hybrid DFT (HSE06) gives Ce substituting for Mo in 2H-molybdenum diselenide (P63/mmc, #194) (remark: not checked against measurements) a highest stable charge of 0.00 e and a lowest stable charge of -2 e.